Crystal  Space group  Case  Theory  Remark  Emission peak if radiative (hole capture at charge -1) [eV]
rhombohedral YOF  R-3m  H on O's site  r2SCAN with HSE06 band edges  the carriers may be the host's own; such peaks were too low in GaN; this method missed its lab check on levels  4.00